{"compound": "ZrS2O6", "space_group": "No. 164", "method": "DD-RSH-CAM", "computed Eg^dir [eV]": 6.862}
{"compound": "Rb6H4ClF", "space_group": "No. 12", "method": "DSH", "computed Eg^dir [eV]": 6.313}
{"compound": "Ca2SnO4", "space_group": "Pbam", "system": "+1% biaxial strain in the (100) plane", "method": "r2SCAN", "computed Eg^dir [eV]": 3.369, "measured": "unstrained Ca2SnO4 (Pbam): band gap 5.05 eV"}
{"compound": "Pb3Se2Te", "space_group": "No. 157", "method": "N12", "computed Eg^dir [eV]": 1.283}
{"compound": "ordered Sn0.5Si0.5N", "space_group": "No. 46", "system": "at a pressure of 5 GPa", "method": "evGW0@PBEsol", "computed Eg^dir [eV]": 2.131}
{"compound": "BaGa2B2O7", "space_group": "No. 155", "method": "DD-RSH-CAM", "computed Eg^dir [eV]": 8.321}
{"compound": "AgIn4AlSe8", "space_group": "P-42m", "method": "HSE06", "computed Eg^dir [eV]": 1.477}
{"compound": "LiNbRuGe", "space_group": "F-43m", "system": "on the lattice of LiNbRuSi", "method": "HSE06", "computed Eg^dir [eV]": 2.009}
{"compound": "K2ScTlCl6", "space_group": "No. 146", "method": "BLYP", "computed Eg^dir [eV]": 3.517}
{"compound": "ScGaB2O6", "space_group": "No. 148", "method": "HSE06", "computed Eg^dir [eV]": 6.673, "reciprocal of the direction-averaged inverse hole effective mass [m0]": 2.020}
{"compound": "Rb2PdH6", "space_group": "No. 225", "method": "PBEsol0", "computed Eg^dir [eV]": 5.199, "shear modulus (VRH average) [GPa]": 7.59, "E_VRH [GPa]": 19.57, "second-order elastic constant C11 [GPa]": 25.39, "second-order elastic constant C12 [GPa]": 10.55, "second-order elastic constant C44 [GPa]": 7.70}
{"compound": "Ca6W2N6O", "space_group": "No. 148", "method": "DD-r2SCANH", "computed Eg^dir [eV]": 2.902, "median energy of optical transitions [eV]": 6.833}
{"compound": "C6H14N2Te10", "space_group": "No. 2", "method": "r2SCAN+D3(BJ)", "computed Eg^dir [eV]": 1.339}
{"compound": "KCuSe", "space_group": "No. 129", "method": "HSE06", "computed Eg^dir [eV]": 1.454}
{"compound": "In2Ga2STe5", "space_group": "No. 8", "system": "under biaxial strain of +3% in the (100) plane", "method": "HSE06", "computed Eg^dir [eV]": 0.824, "elastic strain energy [meV per atom]": 9.533, "average in-plane normal stress (+ tensile, − compressive) [GPa]": 1.501}
{"compound": "Sr2LaNbO6", "space_group": "No. 12", "method": "sX-LDA", "computed Eg^dir [eV]": 4.735}